DFT results

## bare α-Al2O3(1-102), surface Al atom (bonded to 5 O, and to Cl of the adsorbate; 0.3 Å below the adsorbate-free surface's top heavy atom) beside intact adsorbed SiMe3Cl, coverage 0.82 per nm²
PBEsol ΔSCF on r2SCAN+rVV10 geometries results
remark: its lab check passed, but had no case like this; at best metastable, as a reacted form is lower
binding energy offset of the aluminum 2p3/2 photoemission peak from the substrate's own peak: 0.21 eV

## clean AlN(10-10), surface Al atom (bonded to 3 N, and to W of the adsorbate; 0.1 Å above the adsorbate-free surface's top heavy atom) beside reacted W(CO)6 (split into C6O5W (on Al and N) and O (on Al)), areal coverage of 1.08 per square nanometer
HSE06 ΔSCF on r2SCAN+rVV10 geometries results
remark: its lab check passed, but had no case like this; other products may be lower
binding energy offset of the aluminum 2p3/2 photoemission peak from the substrate's own peak: 1.19 eV